DFT results

* amorphous In-Ga-Zn oxide (In:Ga:Zn = 3:2:1), O atom (bonded to 2 In and 1 Ga; 2.70 Å from the defect) at interstitial H (charge -1; as H on metal; nearest metals In at 1.8 Å, In at 1.9 Å, In at 2.7 Å, In at 3.0 Å and Zn at 3.2 Å): LAK on r2SCAN geometries (remark: such values missed their lab check; a learned potential made the glass; usually not the lowest form at this charge) quadrupole coupling C_Q of ¹⁷O 4.20 MHz